Crystal	Symmetry	System	Theory	Mean density of states in a window of roughly ±0.4 eV centred on E_F [states/eV per atom]	Spin polarisation of the electronic states near the Fermi level [%]	Maximum site-projected spin moment [μ_B]
TiNi6Zn	#123	substitutional Cu on the Ni site (Cu_Ni) (site 2 of 2), 1 of 24 replaced	PBEsol	0.957	-11.55	0.124